Simulation summary

crystal  system  functional  remark  segregation energy from the film's middle (negative if favorable) [eV per Sn]
freestanding (001)-oriented ZrO2 thin film 6 cation layers thick, cut from the ferroelectric orthorhombic Pca2_1 phase  polarization axis c, 1×2 in-plane supercell with 2 H⁺ bound to the negatively poled face and 2 OH⁻ to the positively poled face, 1 Sn replacing Zr per 53 Å² in the latter's outermost cation layer  one-shot HSE06 on r²SCAN+rVV10 orbitals and geometries  the same calculation in r2SCAN+rVV10 missed its lab check  -0.487